| Crystal | System | Method | Remark | Isotropic ¹¹⁹Sn hyperfine coupling a [MHz] | Axial ¹¹⁹Sn hyperfine coupling b (A∥ = a + 2b) [MHz] |
|---|---|---|---|---|---|
| cassiterite (stannic oxide) | copper dopant on a tin site (Cu_{Sn}), charge 0, spin 3/2, about C2v symmetry, nucleus: Sn with 6 O at 2.05 to 2.08 Å, 3.58 Å from the atom with the most spin, mean of 2 alike | PBEsol on HSE06 geometries | the ground state is unsure; the isotropic part lacks core polarization | -9.76 | -1.75 |